Computed values

Compound  Symmetry  Theory  Remark  Electron band mass [m_0]
SnPb4S2Se3  Imm2, no. 44  DFT-r2SCAN  doubtful  0.14
ordered TlCd0.5Zn0.5F3  P4/mmm, no. 123  optB88-vdW  -  0.54
GaAlB3N5  R3m, no. 160  mBJ  -  0.49
ZnGe2O5  C2/c, no. 15  DFT-PBEsol  -  0.26
NaGeP  R3m, no. 160  DFT-PBEsol  -  0.27
ZnIn3PTe3Se  P1, no. 1  DFT-r2SCAN  -  0.12
half-Heusler LiCaP  -  DFT (LDA)  -  0.63
ordered In0.8Al0.2N  R3m, no. 160  HISS  -  0.16
ordered ZnIn0.5Ga1.5O4  R-3m, no. 166  DFT-PBEsol  -  0.22
CsRbKP  F-43m, no. 216  PBEsol+D3  -  0.17
CaZn3O4  P-4m2, no. 115  DFT-r2SCAN  -  0.27
Cd4As3P5  P2  DFT-PBEsol  -  0.26
La2SiO5  I41/amd, no. 141  DFT-r2SCAN  -  0.70
SrPdH4  Immm, no. 71  vdW-DF2  -  0.53
RbTaOBr4  C2, no. 5  DFT-PBEsol  doubtful  1.16
MgCdZn2O4  R3m  DFT-PBEsol  -  0.15